DFT results

DFT (r2SCAN) predicts that an O atom (bonded to 1 In and 2 Ga; 3.22 Å from the defect) at an O vacancy holding one H (charge -1; as H on metal; the missing O was bonded to 3 Ga; nearest metals Ga at 1.6 Å, In at 2.2 Å, Ga at 2.3 Å, Ga at 2.9 Å and Ga at 3.4 Å) in amorphous ternary oxide containing indium and gallium in a mole ratio of 1 to 2 (remark: such values missed their lab check; a learned potential made the glass; metals trap two of the electrons, and in HSE06 such forms are almost never as stable as charge +1) has an oxygen-17 quadrupolar coupling C_Q of 4.18 MHz and an asymmetry parameter η of the electric field gradient tensor of 0.08.